We ran r2SCAN meta-GGA on the point defect F$_{i}$ in Pt (Fm$\bar{3}$m) (energetically preferred site, F with 4 neighboring Pt, referenced to F$_2$ gas) (remark: not checked against measurements; run without spin, though r2SCAN would give the crystal moments) and found that its solution energy E$_{sol}$ excluding zero-point energy is 2.29 eV and its solution energy E$_{sol}$ including zero-point energy is 2.32 eV.
When a Ga atom (neighbours O at 1.81, 1.84, 1.86 and 1.87 Å; nearest metal Zn at 2.78 Å; 5.83 Å from the defect) at an O vacancy holding one H (charge 0; as H on metal; the missing O was bonded to 2 Ga and 1 Zn; nearest metals Zn at 1.9 Å, Ga at 2.0 Å, Ga at 2.5 Å, Ga at 2.7 Å and Ga at 3.2 Å) in amorphous oxide of Ga and Zn in the atomic ratio 2:1 is calculated with HSE06 on r2SCAN geometries (remark: a learned potential made the glass; this form is never the stable one in HSE06), the s-orbital spin population in the atom's PAW sphere is 0.003 electrons, the p-projected spin density integrated over the atomic PAW sphere is 0.004 electrons and the spin-up minus spin-down d occupation in the atom's PAW sphere is 0.001 electrons.